Computed values

[HSE12s] NbNi2Sn (No. 225), (110) slab, 6.5 Å thin film: density of states within about 0.2 eV of the Fermi level = 0.703 states/eV per atom